Calculated properties

CdSc2Te4 [I-4, No. 82] by SevenNet-l3i5 (machine-learned potential) → bulk elastic modulus 21 GPa